DFT results

r²SCAN+rVV10 predicts that CoTa2Se6 in P-1, triclinic has a ΔH_f of -0.70 eV atom⁻¹.